{"compound": "AlNi6Ta(0001) surface", "space_group": "P63/mmc", "system": "non-spin-polarized", "method": "DFT (r2SCAN)", "surface energy per unit area [J/m^2]": 2.4}
{"compound": "Zn2GeTe4", "space_group": "I-4", "method": "HSE06+D3", "V/N [Å³/atom]": 28}
{"compound": "Li32Ta31NbO64", "space_group": "P-6m2", "method": "DFT (r2SCAN)", "magnetic moment per atom [Bohr magnetons per atom]": 0.0}
{"compound": "ReYB4(041) surface", "space_group": "Pbam", "method": "r2SCAN+rVV10", "E_vac − EF [eV]": 4.0}
{"compound": "Zn11Mg3", "space_group": "Immm", "method": "DFT (r2SCAN)", "volumetric mass density [g/cm³]": 5.93, "energy relative to competing phases [meV atom⁻¹]": 60, "cohesive energy [eV per atom]": 1.57, "Fermi-level density of states [per eV per atom]": 0.26}
{"compound": "Mg4ZnSe5", "space_group": "P3m1", "method": "DD-RSH-CAM with spin-orbit coupling", "calculated DD-RSH-CAM minimum direct gap minus fundamental gap [eV]": 0.00}
{"compound": "Cu2Au3", "space_group": "I4/mmm", "system": "(105) surface", "method": "DFT (r2SCAN)", "surface energy per unit area [J/m^2]": 1.1, "experiment": "Cu0.4Au0.6 (alloy): mean surface energy = 0.91 J/m² (1123 K)"}
{"compound": "HgAu2GeTe2Se2", "space_group": "C2", "method": "r2SCAN+rVV10", "volumetric mass density [g/cm³]": 8.17, "energy relative to competing phases [meV atom⁻¹]": 103, "cohesive energy [eV per atom]": 2.93}